Computed values

| Crystal | Space group | Functional | Result |
|---|---|---|---|
| Br4Ca | P-1, no. 2 | r²SCAN+rVV10 | electron density of states mass 4.4 m_e; effective density of conduction states at 300 K 2.3e+20 per cm³; distance to the next conduction band 0.14 eV; hole mass 1.5 m_e; hole density of states mass 2.2 m_e; effective density of valence states at 300 K 8.4e+19 per cm³ |
| Na4BaCu3F12 | Im-3 | r2SCAN meta-GGA | electron density of states mass 40 m_e; effective density of conduction states at 300 K 6.4e+21 per cm³; distance to the next conduction band of its spin 0.00 eV; distance to the conduction bottom of the other spin 2.69 eV; hole density of states mass 47 m_e; effective density of valence states at 300 K 8.2e+21 per cm³ |
| CdCsErTe3 | Cmcm, no. 63 | r²SCAN+rVV10 | electron density of states mass 0.83 m_e; effective density of conduction states at 300 K 1.9e+19 per cm³; distance to the next conduction band 0.19 eV; hole mass 0.49 m_e; hole density of states mass 0.73 m_e; effective density of valence states at 300 K 1.6e+19 per cm³ |
| NaZnHSe | R-3m | r2SCAN meta-GGA | electron density of states mass 0.23 m_e; effective density of conduction states at 300 K 2.8e+18 per cm³; distance to the next conduction band 0.53 eV; hole mass 0.71 m_e; hole density of states mass 1.1 m_e; effective density of valence states at 300 K 2.9e+19 per cm³ |
| BaO6PtW | P312, no. 149 | r2SCAN meta-GGA | electron density of states mass 6.1 m_e; effective density of conduction states at 300 K 3.7e+20 per cm³; distance to the next conduction band 0.34 eV; hole mass 1.6 m_e; hole density of states mass 2.6 m_e; effective density of valence states at 300 K 1.1e+20 per cm³ |
| RbNb3O6(TeO3)2 | Pbcm | r2SCAN meta-GGA | electron density of states mass 3.5 m_e; effective density of conduction states at 300 K 1.6e+20 per cm³; distance to the next conduction band 0.00 eV; hole mass 5.0 m_e; hole density of states mass 7.0 m_e; effective density of valence states at 300 K 4.7e+20 per cm³ |
| AsCuO4 | I41md, no. 109 | r2SCAN meta-GGA | electron density of states mass 1.6 m_e; effective density of conduction states at 300 K 4.9e+19 per cm³; distance to the next conduction band of its spin 0.35 eV; hole mass 2.0 m_e; hole density of states mass 4.4 m_e; effective density of valence states at 300 K 2.3e+20 per cm³ |
| BC4LiO8 | Pnma, no. 62 | r2SCAN meta-GGA | electron density of states mass 7.2 m_e; effective density of conduction states at 300 K 4.8e+20 per cm³; distance to the next conduction band 0.00 eV; hole mass 14 m_e; hole density of states mass 13 m_e; effective density of valence states at 300 K 1.2e+21 per cm³ |